Calculated properties

compound	space group	system	method	net magnetization [Bohr magnetons per atom]
CuNi3 (1 1 0)	P4/mmm	film thickness 5.2 Å	r²SCAN+rVV10	0.55
CoPt2	I41/amd	-	DFT (PBEsol)	0.83
Fe3Ir	Pmmn	(100) surface, 8.0 Å film	r2SCAN meta-GGA	2.47
Fe5Ga (1 0 0)	Cmmm	film thickness 7.8 Å	HSE06 hybrid DFT	2.44
S2V	Cmce	nanosheet, 2L	r²SCAN+D3(BJ)	0.33
TbPt2In	P63/mmc	-	HSE06 hybrid DFT	1.55
CoGeNiZn (1 1 0)	F-43m	film thickness 8.1 Å	HSE06 hybrid DFT	0.43
AgCo6Cu	Pmm2	-	r2SCAN meta-GGA	1.42